Simulation summary

CuCl2(001), reaction Cu(N2H4)* + N2H4(g) → Cu(N2H4)2* at a top Cu atom (originally bonded to 4 Cl), 1.67 nm² surface cell
functional: r2SCAN+rVV10
remark: not checked against measurements; a lower magnetic state may exist; a state may be metastable
reaction energy of the ligand's uptake: -1.54 eV

neutral complex [MoO2(H2PO4)(OH)(H2O)2] in water, octahedral, singlet, ligand bound by 1 phosphoryl O, protonated at phosphoryl O ×2; ligand, in any protonation state: phosphate
functional: ωB97M-V/SMD//B3LYP-D4 with 12 explicit outer waters
total intrinsic atomic orbital charge on the outer waters: 0.27 e

polar orthorhombic (Pca21) HfO2 with N on 3.12% of the anion sites and compensating vacancies on 1.56% of the O sites, (111) film at -2% biaxial strain, Hf32O61N2 cell, single domain, axis 1 the long one and 3 along the polarization as counted from fluorite
functional: PBEsol
remark: not checked against measurements
elastic constant C11: 430 GPa
elastic constant C22: 407 GPa
elastic constant C33: 407 GPa
elastic constant C23: 146 GPa
elastic constant C13: 143 GPa
elastic constant C12: 180 GPa

the gas-phase dissociative ionization e⁻ + Zn(dmae) → Zn⁺ + dmae + 2 e⁻, dmae: 2-dimethylaminoethoxo
functional: B2GP-PLYP-D3(BJ)//ωB97X-D3(BJ)
remark: not checked against measurements
thermochemical threshold energy at 0 K: 11.10 eV

Si–Si scission by OH⁻(aq) at Si(OH)F-Si in a Si(100) cluster model (edge site, H-terminated Si10 cage), 3 extra explicit H2O, [etchant] = 1 M, associative pathway
functional: PBE0-D3(BJ)/SMD//B3LYP-D4
remark: this method missed its lab check
Gibbs energy of the product complex relative to the separated reactants (25 °C): -92.4 kJ/mol

Si-O hydrolysis step in acidic wet etching of low-k OSG (modeled by the Si(CH3)(OH)2-OSiH3 cluster) with aqueous H3O⁺, 3 extra explicit H2O, [etchant] = 1 M, associative pathway
functional: DLPNO-CCSD(T)/CBS//B3LYP-D4 plus ωB97M-V/SMD solvation
remark: this method missed its lab check; probably too high, as the hydronium must stay beside the bond
Gibbs energy barrier at 25 °C (largest rise from the reactants or any minimum reached first): 94.6 kJ/mol
log10 of the Eyring rate per bond in s⁻¹ (25 °C, 1 mol/L of etchant): -3.8

m-HfO2, V_O-V_Hf associate, charge -1, spin 1/2, on the O site with 3 Hf at a mean 2.08 Å, about C1 symmetry, nucleus: O with 3 Hf at 2.05 to 2.15 Å, 2.59 Å from the atom with the most spin
functional: DD-PBE0 on HSE06 geometries
remark: this charge is never the stable one
isotropic ¹⁷O hyperfine coupling a: -11.4 MHz
axial ¹⁷O hyperfine coupling b (A∥ = a + 2b): -7.86 MHz
quadrupole coupling eQVzz/h of ¹⁷O: 1.13 MHz
net spin on the atom (in its Voronoi cell): 0.043 electrons

gaseous W(O)Me2, name: dimethyloxotungsten
functional: CCSD(T)//ωB97X-D3(BJ)
remark: not checked against measurements; a ground state's spin is unsure
vertical ionization energy: 8.36 eV
adiabatic ionization energy: 7.35 eV
vertical electron affinity: 1.15 eV
adiabatic electron affinity: 1.24 eV

tetragonal P42/nmc Hf0.5Zr0.5O2 with Ba substituting 6.25% of the cation sites and charge-compensating vacancies on 3.12% of the O sites, lattice-matched to the polar phase's (001) plane under -2% biaxial strain, own minimum-energy orientation, cation disorder from a single Hf15Zr15Ba2O62 SQS
functional: r2SCAN+rVV10
remark: this method missed its lab check; the tetragonal cell is distorted, and is tetragonal only on average
mean static permittivity (at fixed strain): 26.5
static permittivity normal to the film (at fixed strain, with its fourfold axis along the film's normal): 23.4
lowest principal static permittivity (at fixed strain): 22.6
middle principal static permittivity (at fixed strain): 27.1
highest principal static permittivity (at fixed strain): 29.7

gaseous HfH3(SH)⁺, doublet, rearranged, cation of: trihydrido(sulfanyl)hafnium
functional: ωB97X-D3(BJ)
zero-point energy: 0.804 eV
lowest harmonic wavenumber: 193 cm-1
highest harmonic wavenumber: 3556 cm-1

O-site vacancy in an amorphous InGaZnO4 model cooled at 270 K/ps, Δμ = 0 relative to ½O2, EF = CBM, sample 6 with 168 atoms
functional: HSE06
remark: a learned potential made the glass; not checked against measurements
formation energy at the most stable site (charge +2): 1.96 eV
formation energy at the most stable site (charge 0): 2.32 eV

wurtzite ZnO (P63mc), Ga on Zn's site, charge +1, no free-carrier scattering, averaged over directions
functional: r2SCAN + T-matrix and Boltzmann transport
remark: this method missed its lab check on dopants that give free carriers; the defect's scattering is probably a little low
threshold defect concentration (lowering the lattice thermal conductivity at 300 K by 10%): 1.3e+20 cm⁻³